Within r2SCAN+rVV10, C8H16Cl5NbO2 [P-1] is found to have an electric field gradient (EFG) V_zz at niobium nuclei of -13.3 ×10²¹ V/m², a η_Q(Nb) of 0.09, a magnitude of e²qQ/h at the Nb site of 103 MHz and a highest ν_NQR(Nb) of 17.1 MHz.

La9InGe3S21 [R3] was studied in r²SCAN, where its electron DOS effective mass equals 1.8 m₀, its effective density of states at the conduction band edge at 300 K equals 6e+19 cm^-3, its CB1–CB2 separation equals 0.09 eV, its hole effective mass equals 5.3 m₀, its DOS effective mass m*_DOS (holes) equals 6.0 m₀ and its effective valence band density of states (300 K) equals 3.7e+20 cm^-3.